DFT results

## SnGe3 [Cm]
DFT-HSE06 results
heat of formation: 0.04 eV per atom

## tetragonal ZrCu2Ge2 [I4/mmm, No. 139]
DFT-HSE06 results
heat of formation: -0.35 eV per atom

## trigonal TlCdInCl6 [P312, No. 149]
DFT-r2SCAN results
heat of formation: -1.36 eV per atom

## tetragonal TaTiGe [I4/mmm, No. 139]
DFT-PBEsol results
heat of formation: -0.49 eV per atom